Q: What does r²SCAN+rVV10 give for EtOH adsorbed on hydroxylated β-Ga2O3(010), with 5.8 terminal OH and 5.8 bridging OH per nm² (0.73 intact molecules per nm²)?
A: The shortest adsorbate–surface O–Ga distance is 2.11 Å, the r_min(H···O), hydrogen bond O–H···O with adsorbate as H donor is 1.77 Å, the largest change in O–H bond distance upon adsorption is 0.025 Å and the largest change in C–O bond distance upon adsorption is 0.020 Å.